Formula; Symmetry; Case; Theory; Result
AlBAs2; #160; Ge on the B site, 1 in 7; PBE; "cell parameter a 3.793 angstrom; length of lattice vector c 18.76 angstrom; avg. dopant–NN distance (4 neighbors) 2.572 angstrom; relative variation of the volume per atom 4.174 %"
wurtzite ZnSe; P63mc; As substituting for Se, 12.5% As; PBEsol; "cell parameter a 3.951 angstrom; length of lattice vector c 6.592 angstrom; avg. dopant–NN distance (4 neighbors) 2.396 angstrom; relative variation of the volume per atom -0.403 %"
indium aluminum nitride InAlN2; #156; -; PBEsol; "cell parameter a 3.314 angstrom; length of lattice vector c 16.24 angstrom"
PbSi5C6; #157; -; PBE; "cell parameter a 5.527 angstrom; length of lattice vector c 5.243 angstrom; ρ 5.024 g/cc; average distance from each atom to its closest neighbor 1.921 angstrom; shortest nearest-neighbor distance 1.860 angstrom"
Li5Al4 intermetallic; #12; Zn on the Al site (next to 3 Al and 11 Li), 1 in 32; r2SCAN; "cell parameter a 7.707 angstrom; lattice parameter b 4.442 angstrom; length of lattice vector c 8.382 angstrom; avg. dopant–NN distance (14 neighbors) 2.897 angstrom; relative variation of the volume per atom -0.421 %"
Tl3NbS2Se2; #42; P on the Se site, under -2.4% of biaxial strain in the (001) plane (on the ordered crystal's own axes), 12.5% P; PBEsol; "cell parameter a 10.21 angstrom; lattice parameter b 10.97 angstrom; length of lattice vector c 7.761 angstrom; average nearest-neighbor distance at the doped site 2.381 angstrom; relative variation of the volume per atom -1.088 %"
W2Mo intermetallic; #69; -; PBEsol; "cell parameter a 3.145 angstrom; lattice parameter b 4.453 angstrom; length of lattice vector c 13.36 angstrom; ρ 16.46 g/cc; average distance from each atom to its closest neighbor 2.722 angstrom; shortest nearest-neighbor distance 2.722 angstrom"
wurtzite GeC; -; -; PBE; "cell parameter a 3.248 angstrom; length of lattice vector c 5.345 angstrom; ρ 5.755 g/cc; average distance from each atom to its closest neighbor 1.991 angstrom; shortest distance between non-H atoms 1.991 angstrom"